First-principles data

Q: What does SevenNet-l3i5 (machine-learned potential) give for cubic CoMnV6 in Pm-3?
A: The min. optical phonon freq. at Γ (imag. as negative) is 153.2 cm-1.

Task: estimate the MACE-MPA-0 (machine-learned potential) result for orthorhombic PtSiCSn in Pmm2.
Answer: min. optical phonon freq. at Γ (imag. as negative) 29.49 cm-1

Task: estimate the HSE06+D3(BJ) result for C2H2N2S in Pnma (at 2 GPa).
Answer: min. optical phonon freq. at Γ (imag. as negative) 38.42 cm-1

Q: What does PET-OMat-S (machine-learned potential) give for FeAg2Cu3Sn6 in P3m1?
A: The min. optical phonon freq. at Γ (imag. as negative) is 36.97 cm-1.